r2SCAN+rVV10 on rev-vdW-DF2 geometries predicts that an ordered monolayer of the carboxylic acid C7HF5O2 (R-COOH → RCOO* + ½ H2, R = pentafluorophenyl) on pristine Ni(111) (3.21 molecules/nm², 2 per cell) (remark: not checked against measurements; uncertain by about 0.2 μB) has a spin moment of the ferromagnetic slab after coating minus that before of 0.0 μB per molecule.